Computed values

With PBE+D3, we obtain for a two-dimensional (2D) nanosheet of BiSbTe₃ [C2/m, No. 12] (2L) a conduction band minimum below the vacuum level of 4.47 eV. Calculations on the (11-20) surface of CdZnS2 [R3m] (5.9 Å film) with LDA (remark: doubtful: it includes the strain energy of another functional's geometry) yield a surface formation energy of 0.66 J/m². Calculations on SeS₃ [P3₁21, No. 152] with PBE0 (remark: doubtful: it includes the strain energy of another functional's geometry) yield a mixing enthalpy (reference states: Se and S, both in space group P3121) of 30.87 meV atom⁻¹. With PBE, we obtain for ordered Zr₀.₅Ti₀.₅O₂ [P2/c, No. 13] a highest zone-center phonon frequency of the computed cell of 779.8 cm-1. With PBE, we obtain for zinc silicon nitride (112̄0) [R3m, No. 160] (slab thickness = 9.2 Å) a conduction band minimum below the vacuum level of 4.22 eV. Calculations on a two-dimensional (2D) nanosheet of GeBiSbTe₄ [R3m, No. 160] (2L) with vdW-DF-cx (remark: doubtful) yield a VBM depth below vacuum of 5.22 eV. With WC, we obtain for chalcopyrite copper gallium telluride (110) (slab thickness = 6.4 Å) a VBM depth below vacuum of 4.86 eV. With rev-vdW-DF2, we obtain for a two-dimensional (2D) nanosheet of SnBiSbTe₄ [C2/m, No. 12] (2L) a cleavage energy of 0.33 J/m². With r2SCAN+rVV10, we obtain for ZrTi5N6 [C2/m] a DOS near E_F (about ±0.4 eV) of 0.419 states/eV per atom. Calculations on ordered Sc₀.₈In₀.₂N (100) [C2/m, No. 12] (slab thickness = 13.8 Å) with HSEsol yield a computed energy gap of 0.46 eV. Calculations on a sheet of Zr2SnPtS8 [C2/m] (1 layer) with optB88-vdW (remark: doubtful) yield a hole eff. mass (directional harmonic avg.) of 0.600 m_0. Calculations on Sn4Si4C5Ge3 [Pm] with r²SCAN yield a length of lattice vector a of 6.363 Å, a lattice parameter b of 3.532 Å, a lattice parameter c of 12.09 Å and an angle β between the conventional lattice vectors a and c of 90.01 deg. With PBEsol, we obtain for a neutral Si vacancy defect (v_Si) in ordered Sn₀.₂₅Si₀.₂₅Ge₀.₅ [R3m, No. 160] (28-atom host supercell, chemical potentials taken from the elemental phases) a defect formation enthalpy ΔH_f of 0.84 eV. With r²SCAN, we obtain for ordered In₀.₄Sc₀.₆N [C2/m, No. 12] an electron effective mass of 0.53 m_0. Calculations on In₂CTe (112̄0) [R3m, No. 160] (slab thickness = 7.9 Å) with PBEsol yield a surface formation energy of 0.54 J/m². Calculations on Ga3Nb3N8 [P-6] with LDA yield a length of lattice vector a of 8.343 Å, a lattice parameter c of 3.267 Å, a mass density of 5.059 g cm⁻³, a mean NN distance of 1.875 Å and an average nearest-neighbor distance around Ga (CN = 4) of 1.924 Å. Calculations on a neutral Te vacancy (6-fold site) in a sheet of Sb2SSeTe (20-atom cell) with revPBE (remark: doubtful) yield a VBM depth below vacuum of 4.92 eV. With r²SCAN, we obtain for GaAlAs2 [Cm] an average nearest-neighbor distance around As (CN = 4) of 2.456 Å. Calculations on Si2SnGe [Pm] with GFN1-xTB (tight binding) yield a ΔH_mix relative to SiGe (Pm) and SiSn (Pm) of -103.9 meV atom⁻¹. Calculations on PbSi₇ (112̄0) [R3m, No. 160] (slab thickness = 3.9 Å) with PET-OMAD-S (machine-learned potential) yield a surface formation energy of 0.87 J/m². With PET-OMat-S (machine-learned potential), we obtain for ZrIrNi2Si4 [Pm] a ΔE_f of -0.53 eV atom⁻¹. With optB88-vdW, we obtain for an Al dopant on a Si site (Al_Si) (site 2 of 4) in ordered Ge₀.₂Si₀.₈C [P3m1, No. 156] (1 of 16 replaced) a computed widest DOS gap near the Fermi level E_F of 1.814 eV and a computed ε(lowest unoccupied) − ε(highest occupied) of 0.000 eV. Calculations on TiW₂TaSi₄ [Pmm2, No. 25] with SevenNet-l3i5 (machine-learned potential) yield a K_0 of 160 GPa. Calculations on L10 NiZn (110) (slab thickness = 5.8 Å) with WC (remark: doubtful) yield a DOS near E_F (about ±0.2 eV) of 0.455 states/eV per atom.